Computed values

ordered Hf0.5Zr0.5Si (P4/mmm), uniaxial [100] strain of +3% by r2SCAN → wavenumber of the lowest-lying optical phonon at the Brillouin zone centre (negative if imaginary) 96.36 1/cm
Sc2GeS4 (Fd-3m) by PBEsol → wavenumber of the lowest-lying optical phonon at the Brillouin zone centre (negative if imaginary) 96.73 1/cm
Ba2As2O7 (C2/m) by revTPSS (remark: doubtful: it includes the strain energy of another functional's geometry) → formation energy per atom -2.01 eV/atom
AuS (C2/m) by LDA (VWN) (remark: doubtful: it includes the strain energy of another functional's geometry) → energy relative to the P21/c phase -10.73 meV/atom